Q: What does r²SCAN on r²SCAN+rVV10 geometries give for the reaction Si-N + HBr → Si-Br + H-N of one molecule with one Si-N bond in amorphous Si4O5N2 (at the bond with the lowest transition state found) (remark: barely checked against measurements; a learned potential made the glass; probably about 0.2 eV too low, to judge by coupled cluster on molecules; the attacked bond doesn't fully break)?
A: The reaction barrier measured from the molecule's most stable state beside the bond is 0.22 eV.

Task: estimate the r2SCAN meta-GGA result for the Pt–As complex (Pt_Si–As_Si) in silicon (μ_tot(q = +1) = 0 μB, μ_tot(q = 0) = 1 μB) (remark: such values missed their lab check).
Answer: Franck–Condon relaxation energy in charge state +1 after a vertical transition from charge state 0 0.10 eV, electron–phonon coupling strength (Huang–Rhys factor) in charge state +1, from the geometry of charge state 0 5.2, ħω_eff, charge state q = +1, along the +1/0 configuration coordinate 20 meV, Franck–Condon relaxation energy in charge state 0 after a vertical transition from charge state +1 0.08 eV, electron–phonon coupling strength (Huang–Rhys factor) in charge state 0, from the geometry of charge state +1 4.0 and ħω_eff, charge state q = 0, along the +1/0 configuration coordinate 20 meV

Q: What does r²SCAN+rVV10//rev-vdW-DF2 give for Ni(PF3)3 adsorbed on Al-terminated NiAl(100) (remark: the same calculation in rev-vdW-DF2 missed its lab check; some starts fell apart, so it may be short-lived)?
A: The formation energy w.r.t. Ni(s) + HF(g) + PH3(g) + H2(g) is -8.15 eV.

Q: What does rev-vdW-DF2 give for the band of the C-C stretch of CH3 bonded to C (mixed with the rock of CH3 bonded to C; the 2nd highest in wavenumber of 3 such; one mode per cell) at the reacting site after the step SiH3(NiPr2) → SiH3* + NiPr2* on bare Mo(110) (1.1 nm² cell) (remark: the product may have lower forms)?
A: The average interatomic distance in the bonds that stretch is 1.532 angstrom.

Q: What does r²SCAN+rVV10 give for the band of the skeletal bend at C bonded to O and Ru (mixed with the skeletal bend at Ru bonded to two C and three O; torsion of OH bonded to Si; the lower in wavenumber of 2 such; one mode per cell) at the reacting site after the step O-Ru(C5H5)(CO)2* + H2O → O-Ru(OH)(CO)2* + CpH (earlier: RuCpEt(CO)2 binds at O-H and loses Et as C2H6) on hydroxylated α-cristobalite SiO2(101) (single silanols, 4.9 OH/nm²) (slab model with a cell area of 1.6 nm²) (remark: the product may have lower forms; less sure, as it couples to atoms that were held)?
A: The weight of the assigned motion in the band is 43 %.

Q: What does rev-vdW-DF2 give for the band of the Mo-O stretch of O bonded to Ga and Mo (mixed with the Ga-O stretch of O bonded to Ga and Mo; one mode per cell) at the reacting site after the step O-H* + MoO2Cl2 → O-MoO2Cl* + HCl on GaAs(110) with 1 ML OH atop surface Ga and 1 ML H atop surface As (one per site) (slab model with a cell area of 1.4 nm²) (remark: the product may have lower forms)?
A: The band position (harmonic approximation) is 835 cm⁻¹.

Task: estimate the HSE06 hybrid DFT result for interstitial Rh in alpha-aluminium oxide (R-3c, no. 167) (charge 0, spin 1/2, about C1 symmetry, nucleus: O with 4 Al at 1.89 to 2.01 Å and 1 Rh at 2.41 Å, 2.41 Å from the atom with the most spin).
Answer: isotropic ¹⁷O HFCC -43.3 MHz, ¹⁷O anisotropic HFCC A_aniso (A∥ = A_iso + 2A_aniso) -7.49 MHz, net unpaired spin inside the atomic Voronoi polyhedron 0.048 electrons, l = 0 projected spin population in the atom's PAW sphere 0.005 electrons and net p-electron spin within the atom's projector augmented-wave sphere 0.033 electrons

Q: What does r²SCAN+rVV10 give for acetylacetone (enol) adsorbed on fluorinated rutile GeO2(110), with 5.6 terminal F and 5.6 bridging F per nm² (coverage 0.93 per nm², intact) (remark: not checked against measurements; the gap nearly closes, so it's sensitive to the cell and method; depends on the slab's thickness)?
A: The binding energy to the surface (negative if bound) is -0.61 eV.

Task: estimate the RPBE result for a Cr adatom on Ru(10-10) (remark: the same calculation in r2SCAN+rVV10 missed its lab check on barriers; the slab's magnetism may be an artefact).
Answer: minimum activation energy for surface diffusion by hopping 0.150 eV and surface migration energy by the hopping mechanism, second easiest direction 0.869 eV

Task: estimate the RPBE on rescaled r²SCAN geometries result for a free-standing 0.87 nm diameter [2-1-10] nanowire of Pd2Si (P-62m) (27 atoms per repeat, as Pd18Si9) (remark: not checked against measurements; partly reconstructed from the ideal cut).
Answer: formation energy per atom relative to the parent bulk crystal at 0 K 0.539 eV per atom and excess energy per unit nominal surface area at 0 K 1.29 J m⁻²

Task: estimate the RPBE//r²SCAN+rVV10 result for a neutral S atom on Si's site in H-terminated Si(001)-(2×1) slab with both in-plane lattice constants changed by −3.0% (computational cell spanning 2.22 nm^2) (remark: r2SCAN+rVV10 missed its lab check; a carrier lies partly on the slab's underside; includes a rearrangement of the surface).
Answer: segregation energy from the ninth atomic layer to the top atomic layer (negative if favourable) -0.44 eV, layer-9-to-layer-2 segregation energy, negative for favourable segregation -0.31 eV and ΔE_seg, 9th-to-3rd-layer under-row site, negative = favorable -0.44 eV

Task: estimate the r2SCAN meta-GGA result for Ta substituting for Al at the Σ3 (112)[1-10] symmetric tilt grain boundary in RhAl with the CsCl structure (preferred segregation site, areal solute density 1/0.87 nm⁻²).
Answer: distance from the Ta solute to the nearest Rh atom 2.56 angstrom, distance from the Ta solute to the nearest Al atom 3.06 angstrom, Bader charge on the Ta solute atom 1.53 e and atomic volume of the Ta solute (Voronoi) 14.3 Å³

Task: estimate the HSE06 hybrid DFT result for the vacancy–Si complex (Vac_Al–Si_Al) in aluminum nitride (charge 0, spin 1, about C1 symmetry, nucleus: N with 3 Al at 1.87 to 1.89 Å, with the most spin).
Answer: net p-electron spin within the atom's projector augmented-wave sphere 0.507 electrons

Q: What does r2SCAN meta-GGA give for N diffusing interstitially in molybdenum phosphide (P-6m2, no. 187) (remark: not checked against measurements)?
A: The migration barrier for 3D diffusion without ZPE correction is 2.48 eV and the Em (3D diffusion, with ZPE) is 2.43 eV.

Task: estimate the r2SCAN meta-GGA result for Si on Hf's site next to a vacancy of Hf in HfZrO4 (Pc) (polar orthorhombic phase, Hf and Zr in alternate (001) planes, charge -4, C1 symmetry, local vibrational mode: the 3rd highest of 3, mainly a stretch of O-Si) (remark: its lab check passed, but had no case like this; may lie within the host's longitudinal optical band).
Answer: ²⁸Si→³⁰Si isotope shift of the harmonic frequency for the defect's Si atom -3.6 cm⁻¹ and Δω_harm (¹⁶O → ¹⁸O at an O site 1.66 Å from the defect Si) -24.1 cm⁻¹

Q: What does r²SCAN+rVV10 on rev-vdW-DF2 geometries give for an ordered monolayer of the phosphonic acid C11H23O3P (R-PO(OH)2 → RPO3H* + H*, R = undec-10-enyl, H* on a surface anion) on clean monoclinic ZrO2(-111) (grafting density 2.25 molecules/nm², 1 per simulation cell) (remark: not checked against measurements; protons moved, so the layer isn't quite the equation's product)?
A: The reaction energy per molecule relative to the uncoated surface and gas-phase molecules (negative = favorable) is -4.52 eV.